- titanium hafnium tantalum germanide TiHfTaGe6 [P2, #3], P = 3 GPa: r2SCAN longest distance from Ta to its first shell of neighbours 2.870 Å, change in volume -2.053 %
- calcium germanide CaGe [Cmcm, #63], (001)-plane biaxial strain: +3%: HSE06 lowest optical phonon at the zone centre (negative if imaginary) 69.13 cm⁻¹
- Zr-Nb compound Zr5Nb [C2/m, #12]: PBEsol lowest optical phonon at the zone centre (negative if imaginary) -33.36 cm⁻¹
- CuInSiGeO6 [R3]: HSE06 energy of mixing from CuInGe2O6 and CuInSi2O6 in the R3 structure 4.013 meV/atom